Calculated properties

Calculations on Ni5Fe3 in R3m with N12 yield a net magnetic moment of 1.3 μB/atom.